(110)-oriented CsCl-type TiZn surface, 6.6-Å-thick slab by PBEsol → surface energy per unit area 2.10 J/m2
trigonal tellurium [P3_221], Sb_Te, substituted fraction x = 1/27 by PBE+D3(BJ) → substitution energy E_sub -0.04 eV
tantalum tungsten oxide (TaWO4) [Cmmm], (010) surface, 14.2-Å-thick slab by LDA → theoretical E_g 0.00 eV
TiAl3 [C2/m] by PBEsol → DOS within ~0.4 eV of E_F 0.588 states/eV per atom
intermetallic Fe2PtPd [Pmmm] by MACE-MPA-0 (machine-learned potential) → arithmetic mean of the Voigt and Reuss shear moduli 80.54 GPa, Young's modulus (Voigt–Reuss–Hill average) 211.3 GPa, ν (Hill average) 0.312, aggregate compressional wave velocity V_P 4.915 km s⁻¹, S-wave velocity of the polycrystalline material 2.571 km s⁻¹, θ_D from the mean sound velocity 354.6 K
intermetallic Li2BaGa2 [I4/mmm] by PET-OMat-S (machine-learned potential) → formation energy from the elements -0.29 eV atom⁻¹
titanium vanadium oxide (TiVO4) [Cmmm], (010) surface, 6.6-Å-thick slab by vdW-DF2 → maximum site-projected spin moment 0.991 Bohr magnetons
beta-BaZn2P2, Se_P, substituted fraction x = 1/10 by PBEsol → substitution energy E_sub -0.36 eV
Ga2BAs3 [Imm2], (100) surface, 7.6 Å film by PBE → surface energy per unit area 0.54 J/m2
Na3AgGe2S6 [P1] by r2SCAN → atomic volume 24.2 A^3/atom
cobalt nickel silicide (Co3NiSi4) [R3], neutral Vac_Ni, 32-site supercell by LDA → DOS within ~0.4 eV of E_F 0.345 states/eV per atom
zirconium nitride (ZrN) [P6_3/mmc] by PBE → DOS within ~0.2 eV of E_F 0.362 states/eV per atom